Calculated properties

## Ge–Si bond cleavage in Ge(OH)3-SiH3 (a cluster model of SiGe) by HF together with H3O⁺ in aqueous solution, explicit solvation by 3 extra waters, 1 molar etchant in preassociated form, associative channel
LC-ωPBE-D3(BJ)/SMD//B3LYP-D4 results
remark: this method missed its lab check; ωB97M-V's barriers for Ge and SiGe are far above those from measured etch rates
Gibbs energy barrier at 25 °C (largest rise from the reactants or any minimum reached first, even off the path): 207.2 kJ/mol
log10 of the Eyring rate per bond in s⁻¹ (25 °C, 1 mol/L of preassociated etchant): -23.5

## HCl attack on an In(OH)2(H2O)-NHIn(OH)2(H2O) cluster representing InN with In–N bond rupture in aqueous medium, reactants plus 3 explicit H2O, preformed etchant complex conc. 1 M, incoming group attaches to the metal first
ωB97M-V/SMD//B3LYP-D4 results
remark: this method missed its lab check; the metal has fewer neighbors than in many solids, so may react far more easily than its film; the metal may hold too few waters; ωB97M-V's barriers on metals are below measured ones; forms with a further bridge, which can be much lower, were left out
Gibbs energy barrier at 25 °C (largest rise from the reactants or any minimum reached first): 60.6 kJ/mol
log10 of the Eyring rate per bond in s⁻¹ (25 °C, 1 mol/L of preassociated etchant): 2.2

## cleavage of the Si–Si bond in the Si cluster model SiF3-Si(OH)3 by aqueous OH⁻, 3 additional explicit H₂O, etchant at 1 mol L⁻¹, associative reaction path
PBE0-D3(BJ)/SMD//B3LYP-D4 results
remark: this method missed its lab check
Gibbs energy barrier at 25 °C (largest rise from the reactants or any minimum reached first): 93.1 kJ/mol
log10 of the Eyring rate per bond in s⁻¹ (25 °C, 1 mol/L of etchant): -3.5

## NH4⁺-assisted cleavage by F⁻ of the Si–N bond in a Si(CH2SiH3)(OH)2-NHSiH3 cluster representing SiCN in water, explicit solvation by 3 extra waters, 1 molar etchant in preassociated form, associative channel
LC-ωPBE-D3(BJ)/SMD//B3LYP-D4 results
remark: this method missed its lab check; ωB97M-V's Si-N barriers are far below those from measured etch rates
Gibbs energy barrier at 25 °C (largest rise from the reactants or any minimum reached first): 55.5 kJ/mol
log10 of the Eyring rate per bond in s⁻¹ (25 °C, 1 mol/L of preassociated etchant): 3.1

## Si–O bond scission in Si(CH3)F2–OSiH3 (low-k SiCOH cluster model) by HF together with H3O⁺ in water, explicit solvation by 3 extra waters, 1 molar etchant in preassociated form, associative channel
PBE0-D3(BJ)/SMD//B3LYP-D4 results
remark: this method missed its lab check
Gibbs energy barrier at 25 °C (largest rise from the reactants or any minimum reached first): 70.6 kJ/mol
log10 of the Eyring rate per bond in s⁻¹ (25 °C, 1 mol/L of preassociated etchant): 0.4

## the aqueous cleavage of the Si-Si bond of SiF3-SiH2F (a cluster model of silicon) by HF, 3 further explicit waters, etchant at 1 mol/L, an alternative to the lowest path found, associative path
ωB97M-V/SMD//B3LYP-D4 results
remark: this method missed its lab check
Gibbs energy barrier at 25 °C (largest rise from the reactants or any minimum reached first): 109.4 kJ/mol

## acid hydrolysis of the Si–O bond in the SiO2 cluster model SiF3-OSi(OH)3 by aqueous H3O⁺, 2 additional explicit H₂O, etchant at 1 mol L⁻¹, associative reaction path
LC-ωPBE-D3(BJ)/SMD//B3LYP-D4 results
remark: this method missed its lab check; probably too high, as the hydronium must stay beside the bond
Gibbs energy barrier at 25 °C (largest rise from the reactants or any minimum reached first): 74.9 kJ/mol
log10 of the Eyring rate per bond in s⁻¹ (25 °C, 1 mol/L of etchant): -0.3

## aqueous cleavage of the Si-Si bond of SiH(OSiH3)2-SiH3 (a cluster model of silicon's native oxide) by water (helped by NH3), 3 additional explicit H₂O, etchant at 1 mol L⁻¹, associative reaction path
ωB97M-V/SMD//B3LYP-D4 results
remark: this method missed its lab check
Gibbs energy barrier at 25 °C (largest rise from the reactants or any minimum reached first): 51.6 kJ/mol
log10 of the Eyring rate per bond in s⁻¹ (25 °C, 1 mol/L of etchant): 3.8
log10 of the second-order Eyring rate constant per bond in L mol⁻¹ s⁻¹ (25 °C, dilute limit): 3.8

## Ge-Ge bond cleavage by F⁻ in the germanium cluster model Ge(GeH3)(OH)2-GeH3 in water, 4 additional explicit water molecules, 1 M etchant, direct pathway without an adduct, not the lowest path found
ωB97M-V/SMD//B3LYP-D4 results
remark: this method missed its lab check; ωB97M-V's barriers for Ge and SiGe are far above those from measured etch rates
Gibbs energy barrier at 25 °C (largest rise from the reactants or any minimum reached first): 110.2 kJ/mol

## the aqueous cleavage of the Si-Si bond of Si(OH)3-SiH2PH2 (a cluster model of phosphorus-doped silicon) by HF2⁻, 3 further explicit waters, etchant at 1 mol/L, associative path
r2SCAN-D4/SMD//B3LYP-D4 results
remark: this method missed its lab check
Gibbs energy barrier at 25 °C (largest rise from the reactants or any minimum reached first): 51.2 kJ/mol
log10 of the Eyring rate per bond in s⁻¹ (25 °C, 1 mol/L of etchant): 3.8

## cleavage of the Si–Ge bond by aqueous HF2⁻ in the Si(OH)3-Ge(GeH3)3 cluster model of SiGe, 3 additional explicit H₂O, etchant at 1 mol L⁻¹, associative reaction path
LC-ωPBE-D3(BJ)/SMD//B3LYP-D4 results
remark: this method missed its lab check; ωB97M-V's barriers for Ge and SiGe are far above those from measured etch rates
Gibbs energy barrier at 25 °C (largest rise from the reactants or any minimum reached first): 58.0 kJ/mol
log10 of the Eyring rate per bond in s⁻¹ (25 °C, 1 mol/L of etchant): 2.6

## aqueous cleavage of the Si-Si bond of SiH-Si at a corner of a ten-atom cage cut from silicon and capped with H, as on a (111) face (a cluster model of silicon) by water (helped by H3PO4), 3 further explicit waters, etchant at 1 mol/L, a second alternative to the lowest path found, direct path with no adduct
ωB97M-V/C-PCM//B3LYP-D4 results
remark: this method missed its lab check
Gibbs energy barrier at 25 °C (largest rise from the reactants or any minimum reached first): 182.6 kJ/mol

## the aqueous cleavage of the Ti-N bond of Ti(OOH)(OH)2-NHTi(OH)3 (a cluster model of titanium nitride in peroxide) by HF2⁻, 3 further explicit waters, etchant at 1 mol/L, a path on which the metal first binds the new group
LC-ωPBE-D3(BJ)/SMD//B3LYP-D4 results
remark: this method missed its lab check; a structure keeps a stray imaginary mode; rough, as its top isn't a saddle; the metal has fewer neighbors than in many solids, so may react far more easily than its film; the metal may hold too few waters; ωB97M-V's barriers on metals are below measured ones; forms with a further bridge, which can be much lower, were left out
Gibbs energy barrier at 25 °C (largest rise from the reactants or any minimum reached first): 27.3 kJ/mol
log10 of the Eyring rate per bond in s⁻¹ (25 °C, 1 mol/L of etchant): 8.0

## aqueous-phase reaction AlCl2(H2O)-NHAl(OH)2(H2O) + H2O2 breaking the Al-N bond but not the O-O bond of H2O2 (cluster model of AlN), 3 additional explicit water molecules, 1 M etchant, alternative to the lowest pathway found, incoming group binds to the metal first
LC-ωPBE-D3(BJ)/SMD//B3LYP-D4 results
remark: this method missed its lab check; the metal has fewer neighbors than in many solids, so may react far more easily than its film; the metal may hold too few waters; ωB97M-V's barriers on metals are below measured ones; forms with a further bridge, which can be much lower, were left out
Gibbs energy barrier at 25 °C (largest rise from the reactants or any minimum reached first): 84.4 kJ/mol

## the aqueous oxidation of the Si-P bond of SiH2(OH)-PH2 (a cluster model of phosphorus-doped silicon) by H2O2 with F⁻, 3 further explicit waters, etchant at 1 mol/L, its parts already together, multistep oxidation
DLPNO-CCSD(T)/CBS//B3LYP-D4 plus ωB97M-V/SMD solvation results
remark: this method missed its lab check
Gibbs energy barrier at 25 °C (largest rise from the reactants or any minimum reached first): 69.2 kJ/mol
log10 of the Eyring rate per bond in s⁻¹ (25 °C, 1 mol/L of preassociated etchant): 0.7

## cleavage of the Ti–O bond by aqueous HF2⁻ in the TiF3-OTi(OH)3 cluster model of TiO2, 3 further explicit waters, etchant at 1 mol/L, a second alternative to the lowest path found, a path on which the metal first binds the new group
r2SCAN-D4/SMD//B3LYP-D4 results
remark: this method missed its lab check; the metal has fewer neighbors than in many solids, so may react far more easily than its film; the metal may hold too few waters; ωB97M-V's barriers on metals are below measured ones; forms with a further bridge, which can be much lower, were left out
Gibbs energy barrier at 25 °C (largest rise from the reactants or any minimum reached first): 77.1 kJ/mol

## the aqueous cleavage of the Si-N bond of Si(OH)3-NHSiH3 (a cluster model of silicon nitride) by water, 4 further explicit waters, in pure water, associative path
ωB97M-V/C-PCM//B3LYP-D4 results
remark: this method missed its lab check; ωB97M-V's Si-N barriers are far below those from measured etch rates
Gibbs energy barrier at 25 °C (largest rise from the reactants or any minimum reached first): 89.9 kJ/mol
log10 of the Eyring rate per bond in s⁻¹ (25 °C, in pure water): -3.0

## B–N bond cleavage in B(NH2)2–NHB(NH2)2 (cluster model of BN) by aqueous F⁻, 3 additional explicit H₂O, etchant at 1 mol L⁻¹, associative reaction path
r2SCAN-D4/SMD//B3LYP-D4 results
remark: this method missed its lab check
Gibbs energy barrier at 25 °C (largest rise from the reactants or any minimum reached first): 110.0 kJ/mol
log10 of the Eyring rate per bond in s⁻¹ (25 °C, 1 mol/L of etchant): -6.5

## HF-mediated aqueous Si-O bond scission in SiH(CH3)2-OSiH3, modelling a silylated oxide or a low-k film, 3 additional explicit H₂O, etchant at 1 mol L⁻¹, associative reaction path
PBE0-D3(BJ)/SMD//B3LYP-D4 results
remark: this method missed its lab check
Gibbs energy barrier at 25 °C (largest rise from the reactants or any minimum reached first): 84.9 kJ/mol
log10 of the Eyring rate per bond in s⁻¹ (25 °C, 1 mol/L of etchant): -2.1

## aqueous cleavage of the Ge-Ge bond of GeH2-Ge on an edge of a ten-atom cage cut from germanium and capped with H, as on a (100) face (a cluster model of germanium) by F⁻, 1 M etchant, +3 explicit H2O, direct reaction, no adduct formed
ωB97M-V/SMD//B3LYP-D4 results
remark: this method missed its lab check; ωB97M-V's barriers for Ge and SiGe are far above those from measured etch rates
Gibbs energy barrier at 25 °C (largest rise from the reactants or any minimum reached first): 154.9 kJ/mol
log10 of the Eyring rate per bond in s⁻¹ (25 °C, 1 mol/L of etchant): -14.3
log10 of the second-order Eyring rate constant per bond in L mol⁻¹ s⁻¹ (25 °C, dilute limit): -14.3

## aqueous oxidation of the Ge-Si bond of GeH2-Si on an edge of a ten-atom cage cut from silicon and capped with H, as on a (100) face, with Si elsewhere (a cluster model of SiGe) by peracetic acid, extra explicit H2O: 3, etchant: 1 mol/L, reaction type: multistep oxidation
ωB97M-V/SMD//B3LYP-D4 results
remark: this method missed its lab check; ωB97M-V's barriers for Ge and SiGe are far above those from measured etch rates
Gibbs energy barrier at 25 °C (largest rise from the reactants or any minimum reached first): 111.3 kJ/mol
log10 of the Eyring rate per bond in s⁻¹ (25 °C, 1 mol/L of etchant): -6.7
log10 of the second-order Eyring rate constant per bond in L mol⁻¹ s⁻¹ (25 °C, dilute limit): -6.7

## the aqueous oxidation of the Si-Ge bond of Si(GeH3)3-GeH3 (a cluster model of SiGe) by H2SO5, 3 further explicit waters, etchant at 1 mol/L, its parts already together, one-step oxidation
LC-ωPBE-D3(BJ)/SMD//B3LYP-D4 results
remark: this method missed its lab check; ωB97M-V's barriers for Ge and SiGe are far above those from measured etch rates
Gibbs energy barrier at 25 °C (largest rise from the reactants or any minimum reached first): 160.4 kJ/mol
log10 of the Eyring rate per bond in s⁻¹ (25 °C, 1 mol/L of preassociated etchant): -15.3

## reaction in which peracetic acid oxidizes the Si–Ge bond of the SiGe model cluster SiF3–Ge(GeH3)3 in water, extra explicit H2O: 3, etchant: 1 mol/L, reaction type: multistep oxidation
ωB97M-V/SMD//B3LYP-D4 results
remark: this method missed its lab check; ωB97M-V's barriers for Ge and SiGe are far above those from measured etch rates
Gibbs energy barrier at 25 °C (largest rise from the reactants or any minimum reached first): 53.5 kJ/mol
log10 of the Eyring rate per bond in s⁻¹ (25 °C, 1 mol/L of etchant): 3.4
log10 of the second-order Eyring rate constant per bond in L mol⁻¹ s⁻¹ (25 °C, dilute limit): 3.4

## reaction in water in which H2O2 oxidizes the Si–H bond of SiH(SiH3)(OH)–H (a molecular model of silicon), 3 additional explicit waters, etchant concentration 1 mol L⁻¹, via a stepwise oxidation mechanism, not the lowest route located
ωB97M-V/C-PCM//B3LYP-D4 results
remark: this method missed its lab check; probably too high, as this functional overestimates saddles with a long O-O bond
Gibbs energy barrier at 25 °C (largest rise from the reactants or any minimum reached first): 128.1 kJ/mol